| Compound | Symmetry | experiment | Theory | Result |
|---|---|---|---|---|
| Ru3Pt3Ga | P4mm | - | r2SCAN | density 15.82 g/cm³; energy above competing phases 79 meV/atom; cohesive energy 5.73 eV/atom; states at Fermi level 0.74 per eV per atom |
| BaCa2P2 | P-3m1 | - | r²SCAN+rVV10 | density 3.04 g/cm³; energy above competing phases -37 meV/atom; cohesive energy 4.11 eV/atom |
| NiVTeS3 | P3 | - | r²SCAN+rVV10 | density 4.90 g/cm³; energy above competing phases 99 meV/atom; cohesive energy 4.23 eV/atom; states at Fermi level 0.36 per eV per atom |
| Y2TiO3(O2)2 | P212121 | - | r²SCAN+rVV10 | density 4.75 g/cm³; energy above competing phases 191 meV/atom; cohesive energy 6.21 eV/atom |
| Ca6GaGeN2 | Fm-3m | - | PBEsol | density 3.12 g/cm³; energy above competing phases 33 meV/atom; states at Fermi level 0.28 per eV per atom |
| LaPtNbO6 | P312 | - | r2SCAN | density 6.93 g/cm³; energy above competing phases 77 meV/atom; cohesive energy 6.09 eV/atom |
| LaVAl2 | Pmmn | - | r2SCAN | density 4.57 g/cm³; cohesive energy 4.32 eV/atom; states at Fermi level 0.573 per eV per atom |
| CuHfMoS4 | Imma | - | r2SCAN | density 5.80 g/cm³; energy above competing phases 70 meV/atom; cohesive energy 5.08 eV/atom |
| BiVO4 | Ama2 | BiVO4 (pucherite, Pbcn): density = 6.57 g/cm³ | r2SCAN | density 5.04 g/cm³; energy above competing phases 155 meV/atom |
| CuMgNiCoSe4 | P63/mmc | - | r²SCAN+rVV10 | density 6.22 g/cm³; energy above competing phases 95 meV/atom; cohesive energy 3.86 eV/atom; states at Fermi level 0.30 per eV per atom |
| InSn2Sb | R3m | - | r²SCAN+rVV10 | density 5.63 g/cm³; energy above competing phases 25 meV/atom; cohesive energy 3.14 eV/atom; states at Fermi level 0.00 per eV per atom |
| Ni2Pd6B | Pmmm | - | PBEsol | density 10.89 g/cm³; energy above competing phases 60 meV/atom; states at Fermi level 1.01 per eV per atom |
| NdTiTe3 | C2/m | - | HSE06+D3 | density 6.98 g/cm³ |
| Bi2Ni2S5 | P42/m | - | r²SCAN+rVV10 | density 6.13 g/cm³; energy above competing phases 120 meV/atom; cohesive energy 3.72 eV/atom |
| Tl2NiGeO5 | P1 | - | r²SCAN+U | density 8.00 g/cm³; energy above competing phases 61 meV/atom; states at Fermi level 0.08 per eV per atom |
| Ti2VO6 | Ima2 | - | r²SCAN+U | density 3.94 g/cm³; energy above competing phases 14 meV/atom |
| La5CuTi3O15 | P3c1 | - | r²SCAN+U | density 6.47 g/cm³; energy above competing phases 25 meV/atom |
| Y4B3 | P21/c | - | r2SCAN | density 4.44 g/cm³; energy above competing phases 28 meV/atom; cohesive energy 5.38 eV/atom; states at Fermi level 0.64 per eV per atom |
| KBiSe2 | R-3m | - | r²SCAN+rVV10 | density 5.63 g/cm³; cohesive energy 3.15 eV/atom |
| alpha-cristobalite SiO2 | - | density = 2.26 g/cm³ (cristobalite, X-ray density, phase in fly ash sintered at 1200 C, X-ray diffraction), cohesive energy = 1855.3 kJ/mol (α-cristobalite, 298 K, enthalpy of atomisation from thermochemical data) | r2SCAN | density 2.32 g/cm³; cohesive energy 6.46 eV/atom |
| MgTiO2 | C2 | - | r²SCAN+U | density 4.30 g/cm³; energy above competing phases 112 meV/atom |
| ZrAsF | P4/nmm | - | r²SCAN+rVV10 | density 6.77 g/cm³; energy above competing phases 107 meV/atom; cohesive energy 5.60 eV/atom; states at Fermi level 0.08 per eV per atom |
| InWO | P-3 | - | r2SCAN | density 9.89 g/cm³; energy above competing phases 127 meV/atom; cohesive energy 5.33 eV/atom; states at Fermi level 0.35 per eV per atom |
| Ba3ZrO5 | P2/c | - | r2SCAN | density 5.95 g/cm³; energy above competing phases 8 meV/atom; cohesive energy 6.12 eV/atom |
| LaY2H6 | P4/mmm | - | r2SCAN | density 4.65 g/cm³; energy above competing phases 11 meV/atom; cohesive energy 3.68 eV/atom; states at Fermi level 0.25 per eV per atom |
| Cu4MgSc4Ti2S12 | R-3m | - | r2SCAN | density 3.70 g/cm³; energy above competing phases 92 meV/atom; cohesive energy 4.87 eV/atom; states at Fermi level 0.28 per eV per atom |
| Si2S5 | P2/c | - | r²SCAN+rVV10 | density 2.09 g/cm³; energy above competing phases 83 meV/atom; cohesive energy 4.14 eV/atom |
| Cr2(OH)3Cl3 | Fdd2 | - | r²SCAN+U | density 2.82 g/cm³; energy above competing phases 50 meV/atom |
| LaSbTe3 | P21/m | - | r²SCAN+rVV10 | density 6.75 g/cm³; energy above competing phases 99 meV/atom; cohesive energy 3.84 eV/atom; states at Fermi level 0.22 per eV per atom |
| Fe21Al9O40 | C2 | - | r²SCAN+U | density 4.71 g/cm³; energy above competing phases 17 meV/atom |
| LaNbS4 | P-1 | - | r²SCAN+rVV10 | density 4.63 g/cm³; energy above competing phases 65 meV/atom; cohesive energy 5.52 eV/atom; states at Fermi level 0.36 per eV per atom |
| ScGaHfO5 | Cmc21 | - | r2SCAN | density 6.12 g/cm³; energy above competing phases 80 meV/atom |